DFT results

monoclinic sodium thallium manganese oxide (Na$_2$Tl$_2$MnO$_6$) (space group C2/m) / r2SCAN shifted to the HSE06 gap / principal refractive index at 589 nm (axis nearly normal to the ab plane): 2.08 / principal refractive index at 589 nm (3° from a): 2.47 / index of refraction for b-polarized light (589 nm): 2.51
Hf2MnNi3 (space group P63/mmc) / r2SCAN / average QTAIM charge of Hf: 1.37 e / average QTAIM charge of Mn: -0.03 e / average QTAIM charge of Ni: -0.90 e
cubic intermetallic YV$_2$Al$_{20}$ (space group Fd$\bar{3}$m) / r2SCAN / optical dielectric constant (real part, 633 nm): -12 / imaginary part of the dielectric function at 633 nm: 28
tetragonal intermetallic Ir$_3$GaAl$_2$ (space group P4/mmm) / r2SCAN / unscreened Drude plasma frequency ħω_p: 4.37 eV / solar absorptance of an opaque sample: 49 % / visible light transmission (VLT) through a 10 nm film: 32 % / avg. Im ε$_{inter}$ for λ from 800 to 2500 nm: 25